- BiSbSe3 in Cc: GGA-PBE reciprocal of the direction-averaged inverse hole effective mass 0.681 m₀
- hexagonal LuAlO3 in P63/mmc: GGA-PBE reciprocal of the direction-averaged inverse hole effective mass 1.201 m₀
- orthorhombic ordered Hg0.2Zn0.8Se0.8Te0.2 in Imm2, ε_biax = -1.2% in the (001) plane: PBEsol+D3 reciprocal of the direction-averaged inverse hole effective mass 0.169 m₀, energy relative to the unstrained structure 1.392 meV atom⁻¹, avg. in-plane stress (+ = tension) -0.749 GPa
- hexagonal Na3Sb in P63/mmc, +1.5% biaxial strain in the (0001) plane: WC reciprocal of the direction-averaged inverse hole effective mass 0.176 m₀, energy relative to the unstrained structure 2.239 meV atom⁻¹, avg. in-plane stress (+ = tension) 0.778 GPa
- LaInTe3 in P3m1: LDA (remark: doubtful) reciprocal of the direction-averaged inverse hole effective mass 0.461 m₀
- α-PbF2 in Pnma, ε_biax = +2.4% in the (001) plane: GGA-PBEsol reciprocal of the direction-averaged inverse hole effective mass 1.833 m₀, energy relative to the unstrained structure 3.683 meV atom⁻¹, avg. in-plane stress (+ = tension) 1.896 GPa
- monoclinic ordered Hf0.25Zr0.5Ti0.25O2 in Pm, -1% uniaxial deformation along [001]: LDA reciprocal of the direction-averaged inverse hole effective mass 2.342 m₀, energy relative to the unstrained structure 0.241 meV atom⁻¹, uniaxial stress (tension positive) -0.392 GPa
- trigonal Hf2Si3C5 in P3m1: LDA (remark: doubtful) reciprocal of the direction-averaged inverse hole effective mass 1.505 m₀